DFT results

## InGaZnO₄ with an amorphous structure, O atom (bonded to 1 In, 1 Ga and 2 Zn; 3.03 Å from the defect) at an O vacancy (charge 0; the missing O was bonded to 1 In and 3 Zn; nearest metals Zn at 1.6 Å, Zn at 1.8 Å, In at 1.9 Å, Zn at 2.5 Å and Ga at 3.3 Å)
LAK on r2SCAN geometries results
remark: such values missed their lab check; a learned potential made the glass
quadrupole coupling C_Q of ¹⁷O: 3.03 MHz